Calculated properties

* Au₂RbPTe₄ [I222]: HSE06 hybrid DFT formation energy -0.3 eV per atom
* HfSe₂Cl₂ [P1̄]: HSE06+D3(BJ) computed band gap 2.3 eV
* ordered In₀.₂Al₀.₈P₀.₆As₀.₄ [I4̄m2]: mBEEF (remark: doubtful) hole mass (harmonic mean over directions) 0.361 m_e
* ordered Ga₁.₅Al₀.₅NSb [P3m1]: DFT (PBEsol) (remark: doubtful: it relaxed to a cell whose proportions differ from the given one's by over 8%) formation energy -0.3 eV per atom
* Pb₅MgSSe₅ [P2/m], +4.5% (001) biaxial strain: DFT-LDA volume 27 Å³ per atom
* Sc3Pt2Al [Immm]: DFT (PBEsol) bulk modulus 117 GPa
* Al₂Co₃W [P4/mmm], +0.75% (001) biaxial strain: PET-OMat-S (machine-learned potential) energy relative to the unstrained cell 1.308 meV/atom, mean in-plane stress, positive in tension 2.267 GPa
* Ga5P2As2Sb [R3m], +1% biaxial strain in the (10-10) plane: r2SCAN meta-GGA volume 23 Å³ per atom
* AlB₃N₄ [P4̄m2], uniaxial strain ε = -1.5% along [110]: DD-RSH-CAM computed band gap 5.4 eV
* CsMg2Cd2P3 [R-3m]: DFT (PBEsol) lowest optical phonon at the zone centre (negative if imaginary) 49.91 cm⁻¹
* Cu₂PdNi₅ [I4/mmm]: PET-OMat-S (machine-learned potential) formation energy 0.0 eV per atom
* KMgTlF4 [I4mm]: B3PW91 computed smallest direct gap 5.569 eV